Calculated properties

compound  space group  method  E_f [eV/atom]  measured
Ba2HoTaO6  I4/m  HSE06 hybrid DFT  -3.30  -
Os1 Sb3 Sc5  P6₃/mcm  r2SCAN meta-GGA  -0.79  -
ZnAl₂O₄ spinel  -  r2SCAN meta-GGA  -2.90  formation enthalpy = -493.6 kcal/mol, or -3.058 eV/atom (gahnite, 298 K)
CoScO₃ perovskite  -  r2SCAN+U  -2.54  -
Ba1 Mg3 Zn2  P6/mmm  r2SCAN meta-GGA  -0.13  -
Br6 In1 Lu1 Sr1  P312  DFT (PBE)  -1.69  -
Cl4 Gd2 O1  P2₁/m  r2SCAN+rVV10  -2.97  -
As3 Ba2 Cd2  C2/m  HSEsol  -0.92  -
C1 Fe1 Sc1  P4₂/mmc  DFT (PBE)  -0.28  -
MgAu3  Pm-3m  r2SCAN meta-GGA  -0.39  -
Na1 O4 Rb4 Y1  I222  r2SCAN meta-GGA  -1.84  -
Eu1 Ga1 Ir1 Sn1  Amm2  DFT-LDA  -0.65  -